Computed values

## TiTaNbRu3 in P4mm, (110) surface, 8.6 Å film
HSE06 results
remark: doubtful: it includes the strain energy of another functional's geometry
specific surface energy: 2.64 J/m^2

## (100)-oriented ScCuSSe surface in C2/m, 18.6 Å thick film
r²SCAN+D3(BJ) results
specific surface energy: 0.61 J/m^2

## (001)-oriented CaPdIn$_2$ surface in Cmcm, 11.6 Å thick film
PBEsol results
specific surface energy: 1.16 J/m^2

## (100)-oriented LuZnSn$_2$ surface in P4/nmm, 4.3 Å thick film
vdW-DF2 results
remark: doubtful: it includes the strain energy of another functional's geometry
specific surface energy: 0.38 J/m^2

## (110)-oriented MgScZnIn surface in F$\bar{4}$3m, 21.6 Å thick film
HSE06 results
remark: doubtful: it includes the strain energy of another functional's geometry
specific surface energy: 0.88 J/m^2

## (001)-oriented Ti$_6$CN$_3$ surface in P2$_1$/m, 8.3 Å thick film
HSE06 results
remark: doubtful: it includes the strain energy of another functional's geometry
specific surface energy: 2.73 J/m^2

## (010)-oriented ordered Ta$_{0.5}$Nb$_{0.5}$NiAl$_2$ surface in Cm, 5.6 Å thick film
PET-OMat-S (machine-learned potential) results
specific surface energy: 1.74 J/m^2

## (11$\bar{2}$0)-oriented ordered Sn$_{0.25}$Ge$_{0.75}$ surface in R$\bar{3}$, 15.5 Å thick film
PBEsol results
specific surface energy: 0.67 J/m^2

## (110)-oriented VMo$_4$Ir$_5$ surface in P4/mmm, 3.9 Å thick film
HSE06 results
remark: doubtful: it includes the strain energy of another functional's geometry
specific surface energy: 3.19 J/m^2

## CdHg2SeTe2 in Cmc21, (100) surface, 6.7 Å film
r2SCAN results
specific surface energy: 0.14 J/m^2

## (010)-oriented Sc$_3$NiZn$_2$ surface in Cmmm, 13.7 Å thick film
optB88-vdW results
specific surface energy: 1.64 J/m^2

## NbNi4Al5 in P4/mmm, (101) surface, 8.4 Å film
HSE06 results
remark: doubtful: it includes the strain energy of another functional's geometry
specific surface energy: 2.39 J/m^2

## Cd2ZnS2Te in Imm2, (010) surface, 6.3 Å film
r2SCAN results
specific surface energy: 0.43 J/m^2

## (110)-oriented TiHfCN surface in P4/mmm, 4.4 Å thick film
PET-OMat-S (machine-learned potential) results
specific surface energy: 1.45 J/m^2

## (110)-oriented CaNiIn$_4$ surface in Cmcm, 4.2 Å thick film
r2SCAN results
specific surface energy: 0.88 J/m^2

## (110)-oriented MgNbPt$_2$ surface in P4/mmm, 6.1 Å thick film
PBEsol results
specific surface energy: 2.10 J/m^2

## (001)-oriented ordered Ga$_{0.5}$Al$_{0.5}$P surface in P2$_1$/m, 6.4 Å thick film
PBEsol results
specific surface energy: 0.84 J/m^2

## (110)-oriented Ta$_8$Cr surface in I4/mmm, 13.8 Å thick film
MACE-MPA-0 (machine-learned potential) results
specific surface energy: 2.30 J/m^2

## (11$\bar{2}$0)-oriented Sc$_4$Au$_2$CuGa surface in R$\bar{3}$m, 11.7 Å thick film
r2SCAN results
specific surface energy: 1.26 J/m^2

## (001)-oriented Fe$_5$Ni$_6$Ge surface in Immm, 10.5 Å thick film
r2SCAN results
specific surface energy: 2.55 J/m^2

## Tl2PtCl5Br in I4mm, (100) surface, 10.4 Å film
r²SCAN+rVV10 results
specific surface energy: 0.23 J/m^2

## (10$\bar{1}$1)-oriented LaAl$_2$C$_2$ surface in P$\bar{3}$m1, 8.2 Å thick film
vdW-DF3-opt1 results
remark: doubtful: it includes the strain energy of another functional's geometry
specific surface energy: 1.52 J/m^2

## ZrCuSi2 in P4/nmm, (100) surface, 5.5 Å film
PBEsol results
specific surface energy: 2.14 J/m^2

## (100)-oriented Nb$_4$Ru$_5$Ir surface in P$\bar{1}$, 8.9 Å thick film
r²SCAN+SOC results
specific surface energy: 2.47 J/m^2